Computed values

crystal	symmetry	observed	method	remark	μ<sub>spin</sub>(Er) [μB]
Er	P63/mmc	ordered moment 9 μB (hcp, for Er, neutron diffraction)	LDA	4f moments left out	0.00